Calculated properties

Crystal	Case	Functional	Remark	Et − Ev (0/-1), a-ZrO₂ [eV]
O vacancy with added F near the amorphous ZrO₂/amorphous Al₂O₃ interface	0.1 Å from interface 1 on the amorphous Al₂O₃ side	TASK	one site in one model; one charge is only metastable; the same calculation in HSE06 missed its lab check	4.82